DFT results

crystal & symmetry & case & functional & remark & average electron effective mass [m_e] \\
\hline
WMo₂Se₆ & #187 & (0001) plane strained biaxially by +3% & rMGGAC & - & 0.67 \\
C₂₆H₁₂Te₈ & #2 & - & mBEEF & doubtful & 2.19 \\
SrBi₂TiO₆ & #146 & external pressure of 3 GPa & SG4 & doubtful & 1.62 \\
Sn₃TeSe₅ & #146 & - & r2SCAN-L & - & 0.32 \\
C₆H₁₈Br₂N₂Pd & #12 & - & rVV10 & doubtful & 0.65 \\
C₇H₆N₄Te & #2 & - & TASK & doubtful & 3.87 \\
CsCl-type SrS & - & external pressure of 4.5 GPa & rSCAN & - & 0.35 \\
CsCaBi & #129 & external pressure of 3 GPa & GLLB-SC & - & 0.20 \\
KSnSb & #186 & - & LDA & doubtful: the gap is so narrow that the bands may be inverted & 0.24 \\
Cd₅Be₃S₇Te & #8 & -1% [010] uniaxial strain & r²SCAN & - & 0.22 \\
K₂PdSe₂ & #36 & using the K₂PdS₂ cell parameters & GGA-PBEsol & - & 0.62 \\
Mg₂PbSnSe₄ & #10 & - & GGA-PBEsol & doubtful & 0.23 \\
Pb₂Sc₂O₅ & #123 & - & GGA-PBEsol & - & 0.25 \\
Y₃NbO₇ & #62 & - & r²SCAN & doubtful & 2.03 \\
Sn2SeTe & - & sheet, +2% biaxial strain in its plane & HSE12s & - & 0.18 \\
C8H10P2 & P21/c & - & r2SCAN+D3(BJ) & doubtful & 1.79 \\